Calculated properties

Au6InSn (I4/mmm) by r2SCAN -> absorption of a small sphere in water (400 to 700 nm) 17 μm²/μm³, absorption of a small sphere in water (700 to 1350 nm) 3.3 μm²/μm³
manganese rhodium iridium oxide MnRh<sub>2</sub>IrO<sub>8</sub> (Cmmm) by r2SCAN+U -> absorption of a small sphere in water (400 to 700 nm) 13 μm²/μm³, absorption of a small sphere in water (700 to 1350 nm) 10 μm²/μm³
intermetallic ZrTi<sub>2</sub>Nb (P4/mmm) by r2SCAN -> absorption of a small sphere in water (400 to 700 nm) 15 μm²/μm³, absorption of a small sphere in water (700 to 1350 nm) 4.5 μm²/μm³
intermetallic Ca<sub>3</sub>Au<sub>8</sub>Bi (P3m1) by r2SCAN -> absorption of a small sphere in water (400 to 700 nm) 23 μm²/μm³, absorption of a small sphere in water (700 to 1350 nm) 4.0 μm²/μm³
titanium ruthenium carbide TiRuC (P-62m) by r2SCAN -> absorption of a small sphere in water (400 to 700 nm) 7.2 μm²/μm³, absorption of a small sphere in water (700 to 1350 nm) 3.9 μm²/μm³
ScNi2Si2 (P4/nmm) by r2SCAN -> absorption of a small sphere in water (400 to 700 nm) 17 μm²/μm³, absorption of a small sphere in water (700 to 1350 nm) 8.0 μm²/μm³
hafnium rhodium germanide HfRhGe (P-62m) by r2SCAN -> absorption of a small sphere in water (400 to 700 nm) 11 μm²/μm³, absorption of a small sphere in water (700 to 1350 nm) 4.5 μm²/μm³
Cs<sub>2</sub>CoBr<sub>4</sub>Cl<sub>2</sub> (Immm) by r2SCAN+U+rVV10 -> absorption of a small sphere in water (400 to 700 nm) 7.2 μm²/μm³, absorption of a small sphere in water (700 to 1350 nm) 19 μm²/μm³
UBC (Cmcm) by r2SCAN -> absorption of a small sphere in water (400 to 700 nm) 15 μm²/μm³, absorption of a small sphere in water (700 to 1350 nm) 4.2 μm²/μm³
Hf2SiAs3 (P-4m2) by r2SCAN -> absorption of a small sphere in water (400 to 700 nm) 10 μm²/μm³, absorption of a small sphere in water (700 to 1350 nm) 5.6 μm²/μm³
ordered Sr<sub>0.75</sub>Ca<sub>0.25</sub>Mg<sub>2</sub> (R3m) by r2SCAN -> absorption of a small sphere in water (400 to 700 nm) 35 μm²/μm³, absorption of a small sphere in water (700 to 1350 nm) 2.8 μm²/μm³
BaPdPt2Si2 (P-3m1) by r2SCAN -> absorption of a small sphere in water (400 to 700 nm) 27 μm²/μm³, absorption of a small sphere in water (700 to 1350 nm) 3.3 μm²/μm³
intermetallic MgPt<sub>4</sub>CuGa<sub>2</sub> (R-3m) by r2SCAN -> absorption of a small sphere in water (400 to 700 nm) 23 μm²/μm³, absorption of a small sphere in water (700 to 1350 nm) 5.4 μm²/μm³
barium chromium hydride Ba<sub>2</sub>CrH<sub>6</sub> (Fm-3m) by r2SCAN -> absorption of a small sphere in water (400 to 700 nm) 6.7 μm²/μm³, absorption of a small sphere in water (700 to 1350 nm) 22 μm²/μm³
intermetallic Mg<sub>2</sub>Pd<sub>3</sub>In (P-3m1) by r2SCAN -> absorption of a small sphere in water (400 to 700 nm) 39 μm²/μm³, absorption of a small sphere in water (700 to 1350 nm) 1.9 μm²/μm³
intermetallic CaZn<sub>2</sub>Sn<sub>2</sub> (P4/nmm) by r2SCAN -> absorption of a small sphere in water (400 to 700 nm) 9.5 μm²/μm³, absorption of a small sphere in water (700 to 1350 nm) 5.5 μm²/μm³
Zr5TaN6 (C2/m) by r2SCAN -> absorption of a small sphere in water (400 to 700 nm) 61 μm²/μm³, absorption of a small sphere in water (700 to 1350 nm) 0.58 μm²/μm³
intermetallic Cu<sub>4</sub>Ag<sub>3</sub> (I4/mmm) by r2SCAN -> absorption of a small sphere in water (400 to 700 nm) 30 μm²/μm³, absorption of a small sphere in water (700 to 1350 nm) 0.97 μm²/μm³
TiNi4Pt (P6/mmm) by r2SCAN -> absorption of a small sphere in water (400 to 700 nm) 9.2 μm²/μm³, absorption of a small sphere in water (700 to 1350 nm) 2.9 μm²/μm³
tantalum niobium nickel phosphide TaNbNiP (P2<sub>1</sub>/m) by r2SCAN -> absorption of a small sphere in water (400 to 700 nm) 11 μm²/μm³, absorption of a small sphere in water (700 to 1350 nm) 4.1 μm²/μm³
Zr<sub>2</sub>TiNiIr<sub>2</sub>Al<sub>3</sub> (Amm2) by r2SCAN -> absorption of a small sphere in water (400 to 700 nm) 12 μm²/μm³, absorption of a small sphere in water (700 to 1350 nm) 3.4 μm²/μm³
intermetallic La<sub>2</sub>CuAu<sub>2</sub> (C2/m) by r2SCAN -> absorption of a small sphere in water (400 to 700 nm) 28 μm²/μm³, absorption of a small sphere in water (700 to 1350 nm) 4.8 μm²/μm³
Y<sub>6</sub>Se<sub>5</sub>S (C2/m) by r2SCAN -> absorption of a small sphere in water (400 to 700 nm) 45 μm²/μm³, absorption of a small sphere in water (700 to 1350 nm) 5.7 μm²/μm³
titanium iron germanide Ti<sub>2</sub>Fe<sub>3</sub>Ge<sub>2</sub> (R3m) by r2SCAN -> absorption of a small sphere in water (400 to 700 nm) 9.5 μm²/μm³, absorption of a small sphere in water (700 to 1350 nm) 4.0 μm²/μm³
Ca<sub>2</sub>Pd<sub>4</sub>GeAs<sub>3</sub> (P-4m2) by r2SCAN -> absorption of a small sphere in water (400 to 700 nm) 32 μm²/μm³, absorption of a small sphere in water (700 to 1350 nm) 5.2 μm²/μm³
intermetallic MnPd<sub>2</sub>Au (P4/mmm) by r2SCAN -> absorption of a small sphere in water (400 to 700 nm) 13 μm²/μm³, absorption of a small sphere in water (700 to 1350 nm) 6.3 μm²/μm³
Y<sub>2</sub>MoCoSi<sub>2</sub>C (Cm) by r2SCAN -> absorption of a small sphere in water (400 to 700 nm) 14 μm²/μm³, absorption of a small sphere in water (700 to 1350 nm) 5.2 μm²/μm³
intermetallic Sc<sub>5</sub>PtAu<sub>2</sub> (Pbam) by r2SCAN -> absorption of a small sphere in water (400 to 700 nm) 19 μm²/μm³, absorption of a small sphere in water (700 to 1350 nm) 6.1 μm²/μm³
intermetallic Ca<sub>2</sub>Pd<sub>2</sub>Cu (C2/c) by r2SCAN -> absorption of a small sphere in water (400 to 700 nm) 25 μm²/μm³, absorption of a small sphere in water (700 to 1350 nm) 7.6 μm²/μm³
intermetallic V<sub>5</sub>Mo<sub>4</sub>Ru (P4/mmm) by r2SCAN -> absorption of a small sphere in water (400 to 700 nm) 9.4 μm²/μm³, absorption of a small sphere in water (700 to 1350 nm) 3.6 μm²/μm³
intermetallic YRh<sub>4</sub>Zn<sub>3</sub> (P4/mmm) by r2SCAN -> absorption of a small sphere in water (400 to 700 nm) 15 μm²/μm³, absorption of a small sphere in water (700 to 1350 nm) 7.1 μm²/μm³
silver niobium sulfide AgNbS<sub>3</sub> (Cmcm) by r2SCAN -> absorption of a small sphere in water (400 to 700 nm) 6.4 μm²/μm³, absorption of a small sphere in water (700 to 1350 nm) 1.5 μm²/μm³